DFT results

Within PBEsol, BaSrHf2O6 (Imm2) (in the unit cell of BaSrTi2O6) is found to have a computed smallest direct gap of 4.091 eV. Within GFN1-xTB (tight binding), W4S7Se (Pm) is found to have a computed smallest direct gap of 1.903 eV.